Simulation summary

crystal	space group	system	theory	remark	result
LiNbN<sub>2</sub>	No. 62	(010) slab	r2SCAN	-	IP 5.39 eV
LiInSe2	Pna21	-	r2SCANh	-	E<sub>form</sub> -1.09 eV per atom
K2Cu3Ge5O14	P-1	-	r2SCAN+U	without scattering by spins	κ<sub>ph</sub>,a (300 K, r2SCAN+U BTE) 1.91 W/(m K); b-axis κ<sub>L</sub> at 300 K from the phonon BTE with r2SCAN+U 2.08 W/(m K); r²SCAN+U Boltzmann transport lattice thermal conductivity κ<sub>lat</sub> along [001] at 300 K 2.10 W/(m K); lattice thermal conductivity along the most conductive direction at 300 K (BTE, r2SCAN+U) 3.14 W/(m K); average κ<sub>L</sub> at 300 K without isotope scattering (r2SCAN+U, phonon BTE) 2.27 W/(m K)
BaZn2O3	Cmc21	-	DD-r2SCANH with spin-orbit coupling	-	calculated energy gap 4.55 eV
CaPtGa	No. 62	-	r2SCAN	-	net spin moment 0.00 μ_B/atom
Sr<sub>3</sub>Nb<sub>2</sub>O<sub>8</sub>	No. 166	-	r2SCAN	-	E<sub>form</sub> -3.14 eV per atom
spinel ZnIn2O4	Fd-3m	-	an independent-particle absorption spectrum (r2SCAN, shifted to HSE06's gap)	-	calculated energy of the absorption threshold above the fundamental gap 0.48 eV; birefringence at a wavelength of 589 nm 0.000; refractive index at 589 nm 2.02
Ba<sub>3</sub>Hf<sub>2</sub>O<sub>7</sub>	No. 139	-	B3LYP	-	calculated E<sub>g</sub> (direct) 5.62 eV; calculated band gap including spin-orbit coupling 5.48 eV; crystal density 7.50 g/cm3; decomposition energy ΔE<sub>d</sub> (compound minus competing phases) -1 meV/atom